Simulation summary

crystal	symmetry	case	functional	computed smallest direct gap [eV]	experimental value
ordered Al₀.₅Ga₀.₅As	#115	-	HSE06@PBE	1.886	-
cubic barium stannate	-	[111] axis strained by +1%, remaining dimensions unchanged	GW (G₀W₀@PBE)	2.399	unstrained BaSnO3 (Pm-3m): smallest direct gap = 3.5 eV (single crystal, onset of direct absorption, approximate, ellipsometry)
Pb2MgMoO6	I4/m	-3% biaxial strain in the (001) plane	DFT-PBEsol	2.015	-
In₂GeSiO₇	#8	+1.5% equibiaxial strain in (001)	HSE06@PBE	4.125	-
rubidium bismuth telluride (RbBiTe₂)	#194	-	hybrid DFT (HSE06)	1.892	-
FeSi-type osmium monosilicide	#198	-	GW (G₀W₀@PBE)	0.897	band gap = 0.34 eV (direct)
ordered MoSSe₀.₅Te₀.₅	#156	-	SCAN	0.465	-
barium titanate	#6	-	hybrid DFT (HSE06)	3.709	BaTiO3 (P4mm): smallest direct gap = 3.05 eV (298 K, optical absorption)
ordered Ga₀.₅Al₀.₅P₀.₅As₀.₅	#25	-1.6% [010] uniaxial strain	GW (G₀W₀@PBE)	1.918	-
Ca4PBiO	I4mm	-	HSE06@PBE	2.082	-
ordered Hf₀.₅Zr₀.₅GeO₄	#82	-2.25% biaxial strain in (001), no Poisson relaxation	HSE06@PBE	6.359	-
double perovskite cesium sodium lanthanum chloride	-	-	DFT-PBE	4.725	-